First-principles data

Compound & Space group & Functional & Result \\
\hline
Cr2 O8 Rb1 Sc1 & C2/m, #12 & DFT (r2SCAN) & maximum phonon frequency 1040 cm^-1; frequency of the uppermost LO branch as q → 0 1040 cm^-1; average phonon frequency ⟨ω⟩ 389 cm^-1; Debye characteristic temperature from the first moment of the phonon spectrum 746 K; maximum phonon gap 369 cm^-1; ZPE 72.4 meV per atom \\
Au2 Ca1 F12 & C2, #5 & r2SCAN+rVV10 and r2SCAN & elastic stiffness constant C$_{11}$ 26.7 GPa; elastic stiffness constant C$_{12}$ 14.5 GPa; elastic stiffness constant C$_{13}$ 16.0 GPa; elastic stiffness constant C$_{22}$ 28.3 GPa; elastic stiffness constant C$_{23}$ 13.7 GPa; elastic stiffness constant C$_{33}$ 39.8 GPa \\